First-principles data

| Compound | Space group | Case | Theory | Result |
|---|---|---|---|---|
| MoWReO9 | P2/m, #10 | keeping the CrWMoO9 lattice | PBEsol | mean distance to the nearest neighbour 1.859 Å; mean distance from the Re site to its 6 nearest neighbours 1.846 Å |
| V3Nb2TaN6 | Pm, #6 | -3% [010] uniaxial strain, lateral dimensions fixed | PBEsol | mean distance to the nearest neighbour 2.081 Å; shortest distance from Nb to its first shell of neighbours 2.094 Å; longest distance from Nb to its first shell of neighbours 2.224 Å |
| Al3Co | Pm-3m, #221 | +3% [111] uniaxial strain, lateral dimensions fixed | PBEsol | mean distance to the nearest neighbour 2.659 Å; shortest distance from Co to its first shell of neighbours 2.659 Å; longest distance from Co to its first shell of neighbours 2.713 Å |
| ordered CuGaS1.5Se0.5 | C2, #5 | - | PBEsol | mean distance to the nearest neighbour 2.298 Å; lattice constant a 11.96 Å; lattice constant b 5.370 Å; lattice constant c 5.385 Å; β of the conventional cell 116.6 ° |
| MnCo2Pd | P4mm | +3% uniaxial strain along [110], other dimensions held | PBE | mean distance to the nearest neighbour 2.507 Å; shortest distance from Pd to its first shell of neighbours 2.684 Å; longest distance from Pd to its first shell of neighbours 2.788 Å |
| Li2GeTeO6 | R3, #146 | +2% equibiaxial strain in (0001), other strain components zero | PBE | mean distance to the nearest neighbour 1.952 Å; shortest distance from Li to its first shell of neighbours 2.027 Å; longest distance from Li to its first shell of neighbours 2.239 Å |
| Na2H2OSe | Pm, #6 | keeping the Na2H2OS lattice | LDA | mean distance to the nearest neighbour 1.577 Å; mean distance from the Se site to its first shell of neighbours 1.504 Å |
| CrWO6 | P2_1, #4 | +3.6% [001]/[100] shear strain | PBEsol | mean distance to the nearest neighbour 1.714 Å; shortest distance from W to its first shell of neighbours 1.783 Å; longest distance from W to its first shell of neighbours 2.141 Å |
| MoReS3Se | Pmm2 | +1.6% uniaxial strain along [010], other dimensions held | rev-vdW-DF2 | mean distance to the nearest neighbour 2.424 Å; shortest distance from Mo to its first shell of neighbours 2.397 Å; longest distance from Mo to its first shell of neighbours 2.546 Å |
| GaVO4 | Cmmm | on the lattice of AlVO4 | PBE | mean distance to the nearest neighbour 1.859 Å; mean distance from the Ga site to its 6 nearest neighbours 1.946 Å |
| ordered In0.375Al0.625N | P3m1, #156 | +4.5% [0001] uniaxial strain, lateral dimensions fixed | PBEsol | mean distance to the nearest neighbour 1.980 Å; shortest distance from In to its first shell of neighbours 2.108 Å; longest distance from In to its first shell of neighbours 2.258 Å |
| Al3As2Sb | P3m1, #156 | +1.5% [11-20]/[1-100] shear strain | PBEsol | mean distance to the nearest neighbour 2.491 Å; shortest distance from As to its first shell of neighbours 2.461 Å; longest distance from As to its first shell of neighbours 2.512 Å |
| ScCdS2Cl | P2/m, #10 | keeping the CdGaS2Cl lattice | r2SCAN | mean distance to the nearest neighbour 2.537 Å; mean distance from the Sc site to its 4 nearest neighbours 2.472 Å |
| half-Heusler HfNiSn | F-43m | -4.5% uniaxial strain along [111], other dimensions held | PBE | mean distance to the nearest neighbour 2.546 Å; shortest distance from Ni to its first shell of neighbours 2.541 Å; longest distance from Ni to its first shell of neighbours 2.631 Å |
| ordered In0.6Al0.4As | Cm, #8 | +3% equibiaxial strain in (100), other strain components zero | PBE | mean distance to the nearest neighbour 2.600 Å; shortest distance from As to its first shell of neighbours 2.529 Å; longest distance from As to its first shell of neighbours 2.753 Å |
| ordered Ga0.75Al0.25As0.25Sb0.75 | R3m, #160 | +3% equibiaxial strain in (0001), other strain components zero | PBEsol | mean distance to the nearest neighbour 2.619 Å; shortest distance from Ga to its first shell of neighbours 2.491 Å; longest distance from Ga to its first shell of neighbours 2.679 Å |